Computed values

| crystal | space group | system | theory | remark | result |
|---|---|---|---|---|---|
| FeAs | - | (001) film, about 9 Å thick, with P for the outermost As | HSE06 hybrid DFT | - | calculated E_gap 0.00 eV |
| ordered ZrSi0.25Ge1.75 | Cm, #8 | - | DFT (PBEsol) | - | formation enthalpy -0.70 eV per atom |
| CaMg5P4 | P-3m1, #164 | neutral V_{P} defect (next to 3 Ca and 4 Mg), supercell of 40 atoms | r2SCAN+D4 | - | largest on-site spin moment 0.056 μ_B |
| Pb6S2Se3Te | P-1, #2 | neutral V_{S} defect, supercell of 36 atoms | r2SCAN meta-GGA | - | mean radial shift ⟨Δr⟩ of the defect's first neighbours (negative if inward) -0.081 Å; largest displacement of a host atom 0.429 Å |
| 2H-MoSSe | P63mc | sheet, 1 layer | SCAN | doubtful | valence band maximum below the vacuum level 6.26 eV |
| AuCoO2 | P6_3/mmc, #194 | neutral Co_{Au} defect, 32 atoms per supercell, pure elements as reference | r2SCAN meta-GGA | doubtful: the run may have ended in a false, metastable or unconverged electronic or spin state | defect formation energy 0.21 eV |
| ordered TaW1.5Mo1.5 | Pmm2, #25 | Ti_{Mo} defect (next to 4 Mo, 2 Ta and 2 W), 1 of 12 replaced | PET-MAD-S 1.6 (machine-learned potential) | - | substitution energy -0.41 eV |
| Ni3Ag3Sn2 | R-3m, #166 | - | HSE06 hybrid DFT | - | calculated E_gap 0.00 eV |
| Pd4Au4Bi | I4/mmm | - | v2-sregTM | - | electronic DOS in a window of about ±0.2 eV centered on the Fermi energy 0.369 states/eV per atom |
| Ge4SeTe3 | Cm | P substituting for Se, 1 in 4 | HSE06 hybrid DFT | doubtful: it includes the strain energy of another functional's geometry | substitution energy 1.06 eV |
| Ga2NP | - | film with its surfaces parallel to the (110) planes, roughly 9 angstroms thick, using the ordered phase's crystallographic axes | r2SCAN meta-GGA | - | conduction band minimum below the vacuum level 3.81 eV |
| Al4Ta2C5 | C2/m, #12 | neutral V_{C} defect (next to 3 Al and 3 Ta), supercell of 33 atoms | HSE06 hybrid DFT | - | electronic DOS in a window of about ±0.4 eV centered on the Fermi energy 0.114 states/eV per atom |